1. clean α-Al2O3(0001), surface Al atom (bonded to 3 O, and to F of the adsorbate; 0.6 Å above the adsorbate-free surface's top heavy atom) beside intact adsorbed MoF6, coverage 0.73 per nm²: HSE06 ΔSCF on r2SCAN+rVV10 geometries (remark: its lab check passed, but had no case like this; partly dissociated, with a bond stretched by over 18%; at best metastable, as a reacted form is lower; a bond of the surface opens) Al 2p3/2 binding energy shift relative to the substrate peak 0.92 eV